SiO₂ on (001) silicon (model 2), Si atom (bonded to 1 O at 1.65 Å and 3 Si at 2.33 to 2.50 Å; 2.5 Å from the defect's centre; 2.4 Å into the Si from the interface) at interstitial H (charge -1; at the interface) in a stack by HSE06 ΔSCF (remark: atoms' shifts narrowly missed their lab check; one small model of the interface; the frozen core made Si's shifts 12% too large in test molecules) -> Si 2p core-level shift relative to the same atom in the defect-free structure -1.15 eV
c-Si, F–S defect pair (Fᵢ–S_Si), charge +1, atom: Si with 1 S at 2.30 Å and 3 Si at 2.34 to 2.37 Å, 2.3 Å from the defect by r2SCAN ΔSCF (remark: such values missed their lab check; one k-point can split like atoms by about 0.3 eV; the frozen core may make Si's shifts 10 to 20% too large) -> ΔE_B(Si 2p) relative to the perfect crystal 1.04 eV, initial-state component of the silicon 2p XPS chemical shift, referenced to the defect-free host 1.09 eV, screening contribution to the Si 2p binding-energy shift with respect to the pristine crystal -0.05 eV